We ran PET-OMat-S (machine-learned potential) on W5Nb3 (Im-3m, no. 229) (-2.4% biaxial strain parallel to (001)) and found that its strain-induced change in total energy is 25.84 meV per atom and its average of the two in-plane principal stresses (tension taken as positive) is -10.66 GPa.
When Ti3Si5C8 (P3m1, no. 156) is calculated with r²SCAN+rVV10, the density of electronic states g(E) within roughly 0.4 eV on either side of the Fermi level is 0.319 states/eV per atom, the electron spin polarization in an energy window around E_F is 16.95 % and the maximum atom-resolved spin moment is 0.557 Bohr magnetons.
We ran DD-RSH-CAM on sodium niobate (NaNbO3) (P4mm, no. 99) and found that its calculated E_g is 4.0 eV. As measured, NaNbO3 (orthorhombic perovskite, Pbcm) has a band gap of 3.45 eV.
When TaNi6Cd (P4/mmm) (-2% biaxial strain in the (001) plane) is calculated with LAK, the volume is 13 A^3/atom.
When ZnIn2SnN4 (Pm) is calculated with HSEsol, the calculated E_g is 0.5 eV.
We ran LDA (VWN) on Zr3PtSe6Te2 (P3m1, no. 156) (at p = 4.5 GPa) and found that its calculated E_g is 0.0 eV.
When Al2Se3S2 (Cm) (-2% uniaxial strain along [010]) is calculated with HSE06, the volume is 24 A^3/atom.
We ran r2SCAN on MAX-phase GaTa2C (at p = 8 GPa) and found that its density of electronic states g(E) within roughly 0.2 eV on either side of the Fermi level is 0.332 states/eV per atom.
When SnPb4Se2Te3 (R3m, no. 160) is calculated with MACE-MPA-0 (machine-learned potential), the volume is 33 A^3/atom.
We ran r2SCAN on NiSr2SO6 (I4/m, no. 87) (remark: doubtful) and found that its electron band mass is 1.06 m_e.
When TiAl2 (Cmmm) (at 6 GPa) is calculated with r2SCAN, the density of electronic states g(E) within roughly 0.2 eV on either side of the Fermi level is 0.387 states/eV per atom.
We ran TM on Zn8Ta (I4/mmm, no. 139) (lattice fixed to that of TaAu8) and found that its density of electronic states g(E) within roughly 0.2 eV on either side of the Fermi level is 0.346 states/eV per atom.